According to BEEF-vdW, Zn incorporated on the Al sublattice (site 1 of 4) in Al7 Co5 Cu2 (P4/mmm, No. 123) (Zn doping level: 14.3%) has an average DOS within approximately ±0.4 eV of the Fermi level of 0.418 states/eV per atom.
At the r2SCAN+D3(BJ) level, a neutral vanadium-site vacancy (9-fold site) in Te2 V3 (I4/mmm, No. 139) (cell size N<sub>atoms</sub> = 25) shows an average DOS within approximately ±0.4 eV of the Fermi level of 0.728 states/eV per atom.
At the PBEsol level, Zn substituting for Al in FeAlSi (I4mm) (1 in 9) shows an average DOS within approximately ±0.4 eV of the Fermi level of 0.345 states/eV per atom, a spin polarization ratio near the Fermi energy of -6.40 %, a total magnetization of the cell of 7.664 μB and a largest on-site spin moment of 0.977 μB.
According to PBEsol, neutral C in an interstitial position in Hf1 N4 Sc1 Zr2 (P2/m, No. 10) (cell size N<sub>atoms</sub> = 32) has an average DOS within approximately ±0.4 eV of the Fermi level of 0.256 states/eV per atom.
According to PBEsol, Hf incorporated on the Sc sublattice in Al3 Sc2 Zn1 (R-3m, No. 166) (1 of 8 replaced) has an average DOS within approximately ±0.4 eV of the Fermi level of 0.662 states/eV per atom.
According to PBEsol, La2 Ni1 Rh3 (R-3m, No. 166) has an average DOS within approximately ±0.4 eV of the Fermi level of 0.633 states/eV per atom.
At the PBEsol level, Na at a substitutional site in bcc In (1 of 32 replaced) (remark: doubtful) shows an average DOS within approximately ±0.4 eV of the Fermi level of 0.511 states/eV per atom.
At the PBEsol level, Zr substituting for Sc in Sc3RhPt3 (R-3) (3.33% Zr) shows an average DOS within approximately ±0.4 eV of the Fermi level of 0.509 states/eV per atom.
According to r²SCAN, Ge5 Mo1 Si5 W4 (Cm, No. 8) has an average DOS within approximately ±0.4 eV of the Fermi level of 0.151 states/eV per atom.
According to PBEsol, Sb substituting for Fe in FeSi (Pm-3m) (1 in 16) has an average DOS within approximately ±0.4 eV of the Fermi level of 0.631 states/eV per atom, a spin polarization ratio near the Fermi energy of 16.17 %, a total magnetization of the cell of 1.773 μB and a largest on-site spin moment of 0.271 μB.
According to r2SCAN+rVV10, C1 Ti2 (Fd-3m, No. 227) has an average DOS within approximately ±0.4 eV of the Fermi level of 0.496 states/eV per atom.
According to LDA, B incorporated on the C sublattice in C1 Ge6 Si3 (I-4m2, No. 119) (1 of 5 replaced) has an average DOS within approximately ±0.4 eV of the Fermi level of 0.104 states/eV per atom.